First-principles data

[HSE06] rock salt indium arsenide (#225), -4.5% uniaxial strain along [110], other dimensions held (remark: doubtful): energy relative to the unstrained cell = 18.95 meV/atom
[PET-MAD-S 1.6 (machine-learned potential)] B1 magnesium selenide, -0.75% uniaxial strain along [111]: energy relative to the unstrained cell = 0.446 meV/atom, uniaxial stress, positive in tension = -0.909 GPa
[rigid-ion Morse (force field)] SrZn2O3 (#71), -1.5% biaxial strain in the (001) plane: energy relative to the unstrained cell = 3.597 meV/atom, mean in-plane stress, positive in tension = -3.255 GPa
[PET-OMat-S (machine-learned potential)] KNaTeBr6 (#149), -0.5% uniaxial strain along [11-20]: energy relative to the unstrained cell = 0.024 meV/atom, uniaxial stress, positive in tension = -0.043 GPa
[r2SCAN] Cs2ZrCl6 (cesium zirconium chloride) (#164), +1.5% uniaxial strain along [1-100], other dimensions held: energy relative to the unstrained cell = 0.629 meV/atom, uniaxial stress, positive in tension = 0.417 GPa
[MACE-MPA-0 (machine-learned potential)] PdAu2Zn2 (#166), -1.5% biaxial strain in the (0001) plane: energy relative to the unstrained cell = 4.379 meV/atom, mean in-plane stress, positive in tension = -2.895 GPa
[rigid-ion Morse (force field)] SrCu2O2 (#141), +2% uniaxial strain along [001] (remark: doubtful: it relaxed to a cell whose proportions differ from the given one's by over 8%): energy relative to the unstrained cell = 2.614 meV/atom, uniaxial stress, positive in tension = 2.994 GPa
[SevenNet-l3i5 (machine-learned potential)] InGa3PSb2As (#25), -2% uniaxial strain along [001]: energy relative to the unstrained cell = 1.695 meV/atom, uniaxial stress, positive in tension = -0.981 GPa
[PET-MAD-S 1.6 (machine-learned potential)] Ti2CSi MAX phase, +1.5% biaxial strain in the (0001) plane: energy relative to the unstrained cell = 4.360 meV/atom, mean in-plane stress, positive in tension = 3.581 GPa
[Tersoff (force field)] ZnO (zinc oxide) (#160), +1.5% uniaxial strain along [0001]: energy relative to the unstrained cell = 1.235 meV/atom, uniaxial stress, positive in tension = 2.283 GPa
[LDA] 3R graphite (carbon), +2.25% shear strain between [1-100] and [11-20]: energy relative to the unstrained cell = 6.052 meV/atom, shear stress = 9.989 GPa
[r2SCAN] Al2BP2As (#119), -2.4% biaxial strain in the (001) plane, other dimensions held: energy relative to the unstrained cell = 15.20 meV/atom, mean in-plane stress, positive in tension = -5.848 GPa